DFT results

FeCo4Ni7 (P-1) by HSE03 => calculated E_gap 0.00 eV
(110)-oriented FeMnS₃ surface (P2₁/m), 11.2 Å thick by hybrid DFT (HSE06) => calculated E_gap 0.00 eV
Pd₇ScGe₂, slab cut parallel to the (100) plane, thickness: approx. 8 Å, indexing: ordered cell by HSE12s => calculated E_gap 0.00 eV
In₂NbTa₅ (I4/mmm) by DFT-LDA => calculated E_gap 0.00 eV